Computed values

Sc2GeSiO7 (Cm), -0.8% biaxial strain in the (001) plane
functional: PET-OMat-S (machine-learned potential)
energy relative to the unstrained cell: 0.922 meV/atom
mean in-plane stress, positive in tension: -1.471 GPa